Calculated properties

crystal; symmetry; method; remark; result
Pm-3m RbCaF3(100) covered by P6_3/mmc Tb(0001); -; r²SCAN+rVV10 with HSE06 band edges; "this method failed a lab check: a barrier's change between two metals on one substrate; 4f levels left out"; "electron barrier height 0.766 eV; hole barrier height 7.95 eV"
junction between Sr0.5Pb0.5HfO3 and La0.5Y0.5ScO3, coherently strained to (001)-oriented Sr0.5Pb0.5HfO3; -; a dielectric-dependent hybrid + SOC; -; "valence band lineup (Sr0.5Pb0.5HfO3 measured from La0.5Y0.5ScO3) 0.634 eV; computed band gap of Sr0.5Pb0.5HfO3 4.27 eV; computed band gap of La0.5Y0.5ScO3 6.06 eV"
film of P2_1/c La2SiO5(10-1) on I-42d CuBSe2(110); -; r²SCAN+rVV10 with HSE06 band edges; -; "valence band lineup (La2SiO5 measured from CuBSe2) -2.58 eV; conduction band lineup (La2SiO5 measured from CuBSe2) 1.32 eV"
Fm-3m Au(100) covered by C2/m Ni3Sn4(001); -; r²SCAN+rVV10; -; "interfacial work of separation 2.41 J/m²; shortest film–substrate distance 2.69 Å; CPD -0.809 eV"
P4_2/mnm TiO2(100) covered by P-4m2 InGaSb2(001) [zincblende (100)], coincidence cell 3; -; r²SCAN+rVV10; -; "interfacial work of separation 0.559 J/m²; shortest film–substrate distance 2.28 Å; interfacial dipole -0.851 eV"
orthorhombic SrS3; No. 51; derived from HSE06 and from an estimate of the branch point (r²SCAN); -; shifted branch point energy E_BP measured from the valence band edge 0.009 eV
film of F-43m ZnSe(110) on P2_1/c Ca3WO6(010); -; r²SCAN+rVV10 with HSE06 band edges; -; "valence band lineup (ZnSe measured from Ca3WO6) 2.35 eV; conduction band lineup (ZnSe measured from Ca3WO6) 0.0709 eV"
film of P2_1 HfZrO4(102) [ferroelectric hafnia (210)] on I-42d CuGaS2(101); -; r²SCAN+rVV10 with HSE06 band edges; -; "valence band lineup (HfZrO4 measured from CuGaS2) -3.22 eV; conduction band lineup (HfZrO4 measured from CuGaS2) 0.315 eV"